Relaxed structures from a DFT study of interstitial Li at the perfect screw dislocation in GaAs (F-43m)

They can include metastable forms and reference structures, such as a clean host or a free molecule. Learned potentials proposed many of the starting structures, and made any amorphous part.

The defect in the dipole's cell (As288Ga288Li, net moment 1 μB), relaxed in r2SCAN:
577
Lattice="21.2493 -19.6576 2.0034 20.655 19.6576 -2.0062 0 0 16.0337" pbc="T T T"
Ga 30.109 10.234 -0.972
As 13.844 9.347 -0.753
As 27.778 9.464 -0.756
Ga 13.841 6.893 -0.68
As 25.466 6.183 -0.564
Ga 16.157 10.181 -0.598
Ga 23.125 10.265 -0.568
As 16.156 12.636 -0.563
Ga 25.431 13.563 -0.594
As 18.512 6.125 -0.506
Ga 20.821 6.968 -0.488
As 20.812 9.423 -0.53
As 23.117 12.721 -0.507
Ga 18.464 13.478 -0.473
Ga 18.54 3.673 -0.362
As 18.441 15.932 -0.326
Ga 20.74 16.787 -0.295
Ga 33.815 0.333 -0.033
Ga 40.726 0.403 0.023
As 20.662 19.236 -0.031
Ga 5.791 0.486 0.112
As 25.7 -3.657 0.387
Ga 14.123 -2.954 0.38
As 5.689 2.925 0.384
Ga 35.987 3.62 0.441
Ga 28.013 -2.812 0.466
Ga 30.031 0.476 0.572
As 33.682 2.757 0.628
Ga 8.005 3.698 0.619
As 11.855 -3.881 0.692
As 8.011 6.164 0.732
As 30.411 -6.94 0.835
Ga 11.813 -6.297 0.772
Ga 31.29 6.951 0.901
As 10.339 9.402 0.979
As 31.292 9.41 0.981
As 9.461 -6.968 1.119
Ga 10.331 6.941 1.061
Ga 32.725 -6.155 1.204
As 28.946 6.237 1.208
Ga 12.672 10.167 1.21
As 32.714 -3.681 1.291
As 12.729 2.785 1.328
Ga 28.94 3.808 1.293
Ga 26.615 10.286 1.288
As 15.02 6.09 1.369
Ga 24.3 7.002 1.448
As 17.327 9.379 1.423
As 24.297 9.458 1.42
As 26.617 12.746 1.362
Ga 14.989 13.444 1.432
Ga 7.043 -2.765 1.527
Ga 15.032 3.634 1.517
As 21.99 6.159 1.523
Ga 17.333 6.924 1.474
Ga 19.639 10.219 1.475
As 19.629 12.673 1.525
Ga 21.937 13.517 1.522
As 4.742 -3.636 1.584
Ga 35.039 -2.931 1.593
As 26.652 2.902 1.581
As 10.714 -0.566 1.659
As 19.708 2.852 1.679
Ga 22.009 3.704 1.664
As 21.903 15.97 1.68
Ga 12.948 0.37 1.916
Ga 26.6 0.436 1.897
As 17.499 -0.453 2.021
As 34.948 -0.486 1.965
As 24.334 -0.399 1.985
Ga 2.284 0.441 2.004
Ga 19.789 0.405 1.966
Ga 37.253 0.377 2.028
As 6.961 -0.33 2.095
As 20.008 -16.804 2.294
Ga 22.311 -15.951 2.308
As 22.195 -3.692 2.287
Ga 17.57 -2.904 2.272
Ga 24.495 -2.84 2.324
As 22.286 -13.497 2.444
As 19.923 -6.987 2.441
Ga 22.233 -6.145 2.444
As 15.27 -3.752 2.402
As 37.179 2.82 2.393
Ga 4.535 3.733 2.407
Ga 17.631 -12.738 2.493
Ga 24.597 -12.66 2.517
As 17.622 -10.281 2.543
As 24.596 -10.201 2.546
Ga 19.936 -9.442 2.491
Ga 15.28 -6.205 2.538
As 15.316 -13.575 2.595
As 26.914 -6.902 2.604
As 29.268 -3.617 2.607
Ga 10.614 -2.912 2.612
Ga 26.909 -9.358 2.677
As 9.177 3.014 2.721
Ga 12.967 -9.477 2.759
As 12.97 -7.027 2.773
Ga 29.246 -6.091 2.779
Ga 32.49 3.656 2.751
As 32.479 6.117 2.841
Ga 30.114 10.251 3.037
Ga 9.078 0.609 3.067
Ga 29.968 0.657 3.087
As 11.525 6.107 3.134
As 33.93 -7.043 3.2
Ga 8.291 -6.097 3.187
Ga 11.526 3.641 3.228
Ga 31.574 -2.914 3.341
As 30.129 3.062 3.279
Ga 13.846 6.911 3.333
Ga 27.778 7.019 3.261
As 13.84 9.368 3.262
As 27.784 9.472 3.262
As 8.317 -3.627 3.362
As 25.466 6.192 3.445
Ga 16.157 10.186 3.412
Ga 23.122 10.257 3.441
As 16.153 12.641 3.448
Ga 25.428 13.553 3.407
As 18.505 6.114 3.503
Ga 20.816 6.96 3.519
As 20.809 9.415 3.478
As 23.115 12.712 3.5
Ga 18.463 13.482 3.538
As 36.232 -3.76 3.574
Ga 3.547 -2.83 3.648
As 16.219 2.812 3.584
Ga 18.529 3.659 3.649
Ga 25.479 3.739 3.567
Ga 38.53 -2.907 3.7
As 23.178 2.892 3.687
As 18.437 15.936 3.688
Ga 20.735 16.792 3.719
As 27.859 -0.338 3.913
As 38.478 -0.455 3.965
As 3.39 -0.392 3.99
As 20.947 -0.424 3.993
Ga 16.265 0.374 3.966
Ga 23.218 0.444 3.962
Ga 40.763 0.404 4.011
As 20.652 19.24 3.999
As 13.938 -0.481 4.068
Ga 5.656 0.442 4.074
Ga 33.914 0.376 4.076
As 23.482 -16.768 4.288
Ga 18.833 -15.994 4.332
As 18.735 -3.726 4.292
Ga 21.033 -2.873 4.261
As 31.677 -0.568 4.329
Ga 18.762 -6.179 4.439
As 25.69 -3.639 4.39
Ga 14.08 -2.925 4.388
As 5.711 2.909 4.394
As 18.805 -13.538 4.476
As 25.763 -13.472 4.527
Ga 21.117 -12.695 4.458
As 21.107 -10.238 4.498
Ga 23.422 -9.399 4.533
As 16.454 -7.019 4.528
As 23.411 -6.941 4.473
Ga 27.995 -2.778 4.453
Ga 35.996 3.637 4.46
Ga 14.151 -12.755 4.644
Ga 16.46 -9.473 4.564
Ga 25.726 -6.099 4.562
As 33.689 2.792 4.647
Ga 28.077 -12.653 4.698
As 14.148 -10.305 4.714
As 28.079 -10.201 4.703
As 11.746 -3.66 4.678
Ga 7.999 3.834 4.679
As 30.415 -6.968 4.845
Ga 11.761 -6.145 4.773
As 7.989 6.255 4.755
Ga 30.406 -9.423 4.931
Ga 31.284 6.952 4.909
As 10.342 9.411 4.989
As 31.29 9.411 4.986
As 9.453 -6.943 5.135
Ga 10.336 6.954 5.067
Ga 32.768 -6.3 5.191
As 28.95 6.208 5.237
Ga 12.672 10.172 5.244
As 32.811 -3.882 5.261
Ga 28.931 3.76 5.347
Ga 26.605 10.293 5.296
As 12.722 2.736 5.368
As 15.015 6.073 5.38
As 17.326 9.375 5.431
As 24.293 9.454 5.43
As 26.602 12.744 5.374
Ga 14.988 13.442 5.449
Ga 7.062 -2.807 5.502
Ga 15.03 3.609 5.537
As 21.987 6.16 5.533
Ga 17.33 6.917 5.484
Ga 24.296 6.998 5.458
Ga 19.64 10.218 5.483
As 19.634 12.674 5.532
Ga 21.944 13.521 5.529
As 4.748 -3.652 5.585
Ga 35.082 -2.958 5.591
As 26.632 2.933 5.588
Ga 9.042 0.557 5.673
As 19.71 2.853 5.686
Ga 22.011 3.706 5.671
As 21.915 15.976 5.685
Ga 19.78 0.404 5.949
Ga 26.676 0.489 5.866
As 17.499 -0.459 5.972
As 35.142 -0.509 5.951
As 6.834 -0.386 6.026
As 24.393 -0.381 5.986
Ga 37.386 0.376 6.026
Ga 12.853 0.331 6.132
Ga 2.287 0.441 6.052
As 20.013 -16.806 6.3
Ga 22.313 -15.957 6.313
As 22.203 -3.683 6.301
Ga 17.562 -2.907 6.269
Ga 24.504 -2.825 6.337
As 15.264 -3.758 6.384
As 37.199 2.812 6.394
Ga 4.533 3.731 6.389
As 22.289 -13.502 6.451
Ga 17.634 -12.731 6.505
Ga 24.6 -12.662 6.526
Ga 19.939 -9.437 6.503
As 19.927 -6.981 6.454
Ga 15.279 -6.211 6.534
Ga 22.238 -6.139 6.455
As 15.32 -13.563 6.613
As 17.626 -10.274 6.557
As 24.59 -10.208 6.553
As 26.9 -6.93 6.605
As 29.222 -3.66 6.583
Ga 12.964 -9.476 6.734
Ga 26.909 -9.387 6.679
As 12.962 -7.022 6.721
As 9.172 2.871 6.653
Ga 29.222 -6.12 6.777
Ga 10.612 -3.013 6.826
Ga 32.446 3.648 6.776
As 31.656 -0.599 6.89
As 32.462 6.112 6.85
Ga 30.108 10.242 7.047
Ga 31.563 -3.03 7.143
As 10.698 -0.588 7.083
As 11.509 6.104 7.138
Ga 8.27 -6.104 7.209
Ga 11.481 3.642 7.204
As 33.925 -7.039 7.251
As 30.113 2.923 7.299
Ga 13.841 6.892 7.341
Ga 27.766 7.041 7.256
As 13.844 9.346 7.272
As 27.775 9.482 7.266
As 8.274 -3.647 7.402
Ga 16.158 10.18 7.421
Ga 25.432 13.561 7.424
As 18.513 6.125 7.513
As 25.464 6.192 7.456
Ga 20.822 6.968 7.53
As 20.813 9.423 7.489
Ga 23.126 10.265 7.45
As 16.156 12.635 7.459
As 23.117 12.721 7.512
Ga 18.464 13.477 7.546
As 36.227 -3.764 7.601
As 16.243 2.818 7.601
Ga 25.477 3.738 7.599
Ga 38.524 -2.91 7.718
Ga 3.563 -2.823 7.652
As 23.175 2.892 7.697
Ga 18.541 3.674 7.658
As 18.441 15.93 7.696
Ga 20.739 16.786 7.724
As 27.74 -0.405 7.936
Ga 33.81 0.323 7.876
As 38.466 -0.463 8.018
As 3.49 -0.38 8.008
As 20.931 -0.417 7.998
Ga 16.429 0.382 7.971
Ga 23.223 0.442 7.955
Ga 40.742 0.403 8.042
As 20.661 19.235 7.994
As 14.189 -0.502 8.056
Ga 5.792 0.486 8.131
Ga 29.928 0.597 8.135
As 23.477 -16.766 8.302
Ga 18.842 -15.989 8.341
As 18.724 -3.718 8.299
Ga 21.026 -2.867 8.268
Ga 18.754 -6.174 8.448
As 25.689 -3.66 8.397
Ga 14.125 -2.952 8.399
As 5.69 2.925 8.403
As 18.811 -13.536 8.483
As 25.766 -13.471 8.539
Ga 21.12 -12.696 8.464
As 21.109 -10.241 8.506
Ga 23.421 -9.403 8.543
As 16.442 -7.012 8.538
As 23.409 -6.949 8.483
Ga 28.003 -2.827 8.48
Ga 35.979 3.606 8.452
Ga 16.45 -9.469 8.575
Ga 25.723 -6.115 8.569
As 33.667 2.734 8.622
Ga 8.005 3.699 8.637
Ga 14.135 -12.743 8.655
Ga 28.073 -12.632 8.742
As 14.128 -10.28 8.722
As 28.077 -10.184 8.729
As 11.856 -3.879 8.71
As 8.011 6.164 8.75
As 30.406 -6.954 8.849
Ga 11.814 -6.293 8.79
Ga 30.41 -9.415 8.943
Ga 31.292 6.962 8.922
As 10.337 9.404 8.998
As 31.294 9.418 8.999
As 9.462 -6.962 9.137
Ga 10.331 6.943 9.079
Ga 32.725 -6.177 9.194
As 32.724 -3.711 9.25
As 28.944 6.264 9.23
Ga 12.667 10.182 9.228
As 12.728 2.787 9.346
Ga 28.955 3.844 9.31
Ga 26.615 10.29 9.313
As 15.019 6.093 9.39
As 17.326 9.381 9.443
As 24.297 9.46 9.44
As 26.618 12.749 9.383
Ga 14.979 13.456 9.447
Ga 7.043 -2.765 9.546
Ga 15.032 3.636 9.537
As 21.991 6.16 9.544
Ga 17.333 6.925 9.492
Ga 24.3 7.006 9.467
Ga 19.638 10.22 9.493
As 19.627 12.675 9.545
Ga 21.936 13.517 9.54
As 4.742 -3.637 9.603
Ga 35.041 -2.927 9.592
As 26.667 2.922 9.592
As 10.714 -0.565 9.676
As 19.712 2.853 9.699
Ga 22.013 3.705 9.684
As 21.901 15.97 9.7
As 34.915 -0.486 9.925
Ga 12.947 0.372 9.934
Ga 26.629 0.462 9.913
As 17.503 -0.451 10.042
As 24.361 -0.391 10.006
Ga 2.283 0.44 10.025
Ga 19.794 0.406 9.991
Ga 37.231 0.368 10.017
As 6.96 -0.33 10.114
As 20.01 -16.806 10.313
Ga 22.312 -15.951 10.326
As 22.202 -3.688 10.304
Ga 17.572 -2.902 10.292
Ga 24.506 -2.835 10.344
As 15.272 -3.75 10.42
As 37.167 2.81 10.407
Ga 4.535 3.733 10.425
As 22.285 -13.498 10.462
Ga 17.627 -12.744 10.509
Ga 24.596 -12.662 10.534
Ga 19.935 -9.443 10.509
As 19.925 -6.986 10.458
Ga 22.235 -6.142 10.462
As 15.31 -13.585 10.608
As 17.621 -10.284 10.56
As 24.592 -10.205 10.563
As 26.907 -6.911 10.617
Ga 15.283 -6.203 10.556
As 29.252 -3.641 10.603
Ga 10.614 -2.91 10.63
Ga 26.905 -9.364 10.694
Ga 30.114 0.603 10.651
As 9.177 3.015 10.739
Ga 12.97 -9.473 10.777
As 12.972 -7.024 10.79
Ga 29.235 -6.104 10.79
Ga 32.481 3.64 10.763
As 32.48 6.105 10.851
Ga 9.078 0.611 11.085
Ga 30.115 10.25 11.057
As 33.917 -7.024 11.218
Ga 8.291 -6.095 11.207
Ga 11.526 3.644 11.246
As 11.525 6.111 11.152
Ga 31.567 -2.922 11.251
As 30.137 2.987 11.254
Ga 27.781 7.016 11.287
As 13.834 9.382 11.281
As 27.786 9.471 11.287
As 8.317 -3.625 11.38
Ga 13.843 6.921 11.351
Ga 16.153 10.195 11.428
Ga 25.427 13.554 11.427
As 18.505 6.115 11.52
As 25.468 6.194 11.465
Ga 20.815 6.961 11.537
As 20.809 9.416 11.496
Ga 23.121 10.258 11.459
As 16.144 12.65 11.465
As 23.114 12.712 11.518
As 36.214 -3.748 11.591
As 16.219 2.812 11.601
Ga 25.488 3.741 11.581
Ga 18.455 13.488 11.555
Ga 38.515 -2.903 11.715
Ga 3.546 -2.831 11.667
As 23.187 2.892 11.706
Ga 18.529 3.66 11.666
As 18.425 15.942 11.705
Ga 20.726 16.793 11.736
As 27.969 -0.317 11.896
As 31.645 -0.621 12.048
As 38.445 -0.453 11.976
As 3.389 -0.392 12.01
As 20.966 -0.421 12.015
Ga 16.264 0.374 11.984
Ga 23.243 0.443 11.984
Ga 40.739 0.402 12.026
As 20.638 19.242 12.013
As 13.937 -0.481 12.085
Ga 33.858 0.339 12.06
Ga 5.655 0.442 12.093
As 23.482 -16.769 12.307
Ga 18.823 -15.999 12.348
As 18.74 -3.725 12.309
Ga 21.04 -2.871 12.279
As 25.709 -3.633 12.405
Ga 14.08 -2.925 12.405
As 5.712 2.91 12.412
As 18.801 -13.542 12.492
As 25.764 -13.471 12.545
Ga 21.114 -12.696 12.475
As 21.107 -10.239 12.515
As 16.455 -7.02 12.545
As 23.416 -6.938 12.491
Ga 18.764 -6.179 12.457
Ga 28.02 -2.763 12.463
Ga 35.976 3.621 12.478
Ga 16.46 -9.475 12.582
Ga 23.422 -9.397 12.551
Ga 25.733 -6.094 12.579
Ga 14.15 -12.762 12.66
Ga 28.078 -12.65 12.715
As 14.148 -10.309 12.73
As 28.08 -10.197 12.72
As 11.747 -3.66 12.696
As 33.671 2.764 12.66
Ga 7.999 3.837 12.697
Ga 11.762 -6.145 12.791
As 7.99 6.259 12.773
Ga 30.405 -9.412 12.949
As 30.415 -6.957 12.86
Ga 31.297 6.939 12.924
As 10.341 9.419 13.006
As 31.291 9.4 13.002
Ga 10.336 6.961 13.084
As 9.454 -6.944 13.154
Ga 32.76 -6.248 13.21
As 28.969 6.173 13.249
As 32.773 -3.826 13.263
Ga 12.666 10.196 13.261
Ga 26.605 10.291 13.316
As 12.721 2.736 13.384
Ga 28.958 3.718 13.372
As 15.014 6.075 13.393
As 17.325 9.378 13.445
As 24.293 9.452 13.447
As 26.602 12.743 13.393
Ga 7.062 -2.807 13.519
As 21.986 6.159 13.549
Ga 17.328 6.919 13.499
Ga 24.296 6.997 13.476
Ga 19.638 10.22 13.498
As 19.631 12.677 13.546
Ga 14.98 13.455 13.468
Ga 21.942 13.523 13.545
As 4.748 -3.652 13.603
Ga 35.052 -2.937 13.608
Li 29.921 0.639 13.63
As 26.642 2.926 13.604
Ga 15.029 3.611 13.551
Ga 9.042 0.558 13.69
As 19.711 2.852 13.701
Ga 22.012 3.707 13.686
As 21.913 15.978 13.698
Ga 26.725 0.48 13.875
As 17.5 -0.46 13.986
As 35.078 -0.492 13.984
As 6.834 -0.386 14.043
As 24.434 -0.387 14.008
Ga 19.781 0.403 13.962
Ga 37.335 0.366 14.04
Ga 12.85 0.331 14.148
Ga 2.277 0.441 14.068
As 20.005 -16.807 14.316
Ga 22.308 -15.958 14.328
As 22.213 -3.682 14.319
Ga 17.563 -2.908 14.284
As 15.264 -3.76 14.4
Ga 24.52 -2.833 14.355
As 37.188 2.808 14.413
Ga 4.531 3.732 14.405
As 22.288 -13.502 14.468
Ga 17.628 -12.737 14.522
Ga 24.599 -12.66 14.543
Ga 19.938 -9.438 14.52
As 19.929 -6.981 14.472
Ga 22.242 -6.138 14.473
As 15.314 -13.575 14.629
As 17.624 -10.279 14.574
As 24.593 -10.205 14.57
As 26.909 -6.92 14.622
Ga 15.279 -6.213 14.55
As 29.243 -3.634 14.606
Ga 26.912 -9.38 14.696
As 12.962 -7.026 14.737
As 9.172 2.872 14.67
Ga 12.964 -9.481 14.75
Ga 29.231 -6.096 14.792
Ga 10.611 -3.013 14.842
Ga 32.437 3.62 14.802
As 32.463 6.092 14.869
As 10.697 -0.588 15.1
Ga 8.27 -6.105 15.226
Ga 31.58 -2.964 15.196
As 31.695 -0.551 15.202
Ga 11.481 3.643 15.22
As 11.509 6.105 15.153
As 33.912 -7.009 15.273
Ga 27.774 7.017 15.268
As 8.274 -3.649 15.419
As 30.13 2.812 15.352
As 36.21 -3.751 15.617
As 16.242 2.817 15.615
Ga 25.478 3.729 15.619
Ga 38.51 -2.904 15.738
Ga 3.561 -2.821 15.667
As 23.174 2.889 15.711
As 38.444 -0.456 16.033
As 3.487 -0.378 16.021
As 20.932 -0.419 16.006
As 27.814 -0.385 15.994
Ga 16.427 0.381 15.984
Ga 23.226 0.44 15.963
As 14.187 -0.504 16.071
As 23.475 -16.765 16.317
As 18.724 -3.72 16.314
Ga 21.026 -2.868 16.282
Ga 18.832 -15.992 16.357
As 18.809 -13.538 16.499
Ga 21.118 -12.696 16.48
As 21.11 -10.241 16.522
As 23.413 -6.947 16.5
Ga 18.753 -6.176 16.464
As 25.766 -13.469 16.556
Ga 16.448 -9.472 16.591
Ga 23.423 -9.402 16.559
As 16.441 -7.015 16.554
Ga 25.728 -6.111 16.587
Ga 14.132 -12.752 16.672
As 14.126 -10.287 16.738
As 28.079 -10.178 16.746
Ga 28.073 -12.628 16.759
Ga 30.412 -9.404 16.961
